When InAs (F-43m) is measured, the band gap is 0.35 eV (zincblende, 298 K, direct). When zinc-blende InAs (F-43m) is calculated with DFT-r2SCAN, the calculated band gap is 0.08 eV.